First-principles data

With r²SCAN on HSE06 geometries, we obtain for magnesium on the aluminum site neighboring magnesium on the aluminum site in α-alumina (R-3c) (q = +1, S = 3/2, approximately C1 symmetry) (remark: the ground state is unsure) a total spin population on the Al atoms of -0.04 electrons, a total spin population on the Mg atoms of 0.00 electrons and a total spin population on the O atoms of 3.04 electrons.